With DFT-r2SCAN, we obtain for an O atom (bonded to 2 Ga and 1 Zn at 1.81 to 2.25 Å) in a-InGaZnO4 at a low density of 5.24 g/cm³ (defect-free, quenched sample 2) (remark: such values missed their lab check; a learned potential made the glass) a ¹⁷O quadrupole coupling C_Q (eQV_zz/h) of 5.55 MHz and an EFG asymmetry parameter η of 0.56.